{"compound": "4H-SiC", "space_group": "No. 186", "system": "Cl_C–H_i pair, 4H polytype, charge +1, spin 1/2, on the quasi-cubic site of C, about C1 symmetry, nucleus: C with 4 Si at 1.86 to 1.89 Å, 4.36 Å from the atom with the most spin", "method": "DD-PBE0 on HSE06 geometries", "isotropic HFCC for ¹³C [MHz]": 45.6, "¹³C anisotropic hyperfine parameter b (A∥ = a + 2b) [MHz]": 0.97, "local spin population from Voronoi analysis [electrons]": 0.016}
{"compound": "C", "space_group": "No. 227", "system": "As_C center, charge 0, spin 1/2, about C3v symmetry, nucleus: C with 4 C at 1.54 Å, 4.64 Å from the atom with the most spin, mean of 3 alike", "method": "r²SCAN on HSE06 geometries", "remark": "the cell is far too small for this state; in a test radical the isotropic part was over 25% off the all-electron value", "isotropic HFCC for ¹³C [MHz]": 32.4, "¹³C anisotropic hyperfine parameter b (A∥ = a + 2b) [MHz]": 0.28}
{"compound": "beta-Si3N4", "system": "C_Si–H_i pair, charge 0, spin 1/2, about Cs symmetry, nucleus: C with 3 N at 1.44 to 1.47 Å, part of the defect and with the most spin", "method": "r²SCAN on HSE06 geometries", "remark": "this charge is never the stable one; in a test radical the isotropic part was over 25% off the all-electron value", "isotropic HFCC for ¹³C [MHz]": 296, "¹³C anisotropic hyperfine parameter b (A∥ = a + 2b) [MHz]": 73.8}
{"compound": "wurtzite ZnO", "space_group": "P63mc", "system": "C on O's site, charge 0, spin 1, about C1 symmetry, nucleus: C with 4 Zn at 2.01 to 2.05 Å, part of the defect and with the most spin", "method": "DD-PBE0 on HSE06 geometries", "isotropic HFCC for ¹³C [MHz]": 31.0, "¹³C anisotropic hyperfine parameter b (A∥ = a + 2b) [MHz]": -29.2, "local spin population from Voronoi analysis [electrons]": 1.270}